First-principles data

ordered MgS0.5Te0.5 (11-20) surface (R3m), 6.4 Å thin film / PBEsol+SOC / ionization potential 5.5 eV
FeCuAl (P4/nmm), (100) surface, 5.8 Å film / r²SCAN / average nearest-neighbor distance 2.433 Å / film thickness (nucleus to nucleus) 4.390 Å / minimum interatomic distance 2.371 Å
Ni8Cu (I4/mmm) / PET-OMat-S (machine-learned potential) / elastic modulus C44 121.8 GPa / VRH Poisson's ratio 0.311 / longitudinal sound speed in the polycrystalline material 5.884 km/s / polycrystalline shear wave velocity 3.082 km/s / ΘD (elastic) 463.4 K
PbS (11-20) surface (P63/mmc), 10.2 Å thin film / HSE / calculated energy band gap 0.2 eV; vs expt.: bulk PbS (Fm-3m): band gap = 0.4 eV (bulk)
ordered CoGa0.75Al0.25 (110) surface (P4/mmm), 4.0 Å thin film / PBEsol+DMFT / maximum dynamically screened moment of a d shell in the paramagnetic state 0.666 μB / instantaneous d-shell moment (maximum over sites) 1.505 μB / mass enhancement m*/m 2.264
AlB2 (P6/mmm), Al-site Ag, sublattice concentration 1/24 / HSE (remark: doubtful) / substitution energy 2.0 eV
CdIn2SeTe3 (P1) / DD-RSH-CAM / calculated maximum gap around the Fermi energy 1.826 eV / calculated ε(lowest unoccupied) − ε(highest occupied) 1.826 eV
HfCuSi2 (P4/nmm) / r2SCAN+SOC / atomic volume 15 Å³/atom
CdCuSi2P4 (I-4) / LDA / DOS within ~0.4 eV of EF 0.442 states/eV per atom / mixing energy relative to CuSiP2 and CdSiP2 in the I-42d structure 32.90 meV/atom
Ag2HfCl6 (P-31m), sheet, 4 layers / LDA / calculated minimum direct band gap 2.409 eV
La3Co3Sb (P63/m) / SevenNet-0 (machine-learned potential) / bulk modulus B0 50 GPa
La3PdCu3 (C2), La-site Lu (12-fold site), sublattice concentration 1/15 / HSE / DOS within ~0.4 eV of EF 0.650 states/eV per atom
YPtAuIn (F-43m), neutral Pt on the Y site, vs. pure elements, 32 atoms/cell / r²SCAN / E_f 2.9 eV
Sn3S4Se2, freestanding sheet / HSE06@PBE / ionization potential 6.7 eV
RbKNaSb (F-43m), (110) surface, 14.4 Å film / WC (remark: doubtful: it includes the strain energy of another functional's geometry) / surface formation energy 0.3 J/m2
Y4ZnGa3 (Pmm2), Ga-site Si (site 3 of 3), sublattice concentration 1/12 / MACE-MPA-0 (machine-learned potential) / substitution energy -0.4 eV
famatinite Cu3SbS4 (I-42m), Sb-site In, sublattice concentration 1/4 / r²SCAN / DOS within ~0.4 eV of EF 0.388 states/eV per atom
Fe3Pd4Ni2 (C2/m) / r²SCAN / ρ_calc 9.928 g cm⁻³ / average nearest-neighbor distance 2.577 Å / cell length a 8.319 Å / lattice constant b 3.798 Å / unit-cell edge length c 7.888 Å / conventional-cell β 107.5 °
Si (Ia-3), W substitutional, sublattice concentration 1/64 / r2SCAN+rVV10 (remark: doubtful: the moment doesn't fit the electron count, so bands are partly filled on this k-mesh) / net μ_spin per cell 1.762 μB / max. atomic spin moment ms 1.023 μB
TaMnPt2 (I4/mmm) / GGA-PBEsol / atomic volume 15 Å³/atom
Ni2ZrGe2 (100) surface (I4/mmm), 7.6 Å thin film / HSE / DOS within ~0.2 eV of EF 0.578 states/eV per atom
Ti3Ir2NiGa3 (P-62m) / HSE / atomic volume 14 Å³/atom
YAg9Bi2 (P-1), neutral Ag-on-Bi antisite, 36-atom cell / HSE / DOS within ~0.4 eV of EF 0.356 states/eV per atom
SrYAu2Zn2 (11-20) surface (P-3m1), 4.5 Å thin film / r²SCAN / E_vac − EF 3.6 eV